DFT results

## BBa12Ca7Mo8O48Sr4 [P1]
HSE06 results
formation energy with respect to competing phases: 30 meV/atom

## Al4C4Si [P63mc]
r²SCAN results
formation energy with respect to competing phases: 51 meV/atom
E_coh: 5.69 eV atom⁻¹